Computed values

Na2ZnSnS4 [I-42m] / DFT (LDA) / CBM effective mass 0.23 m₀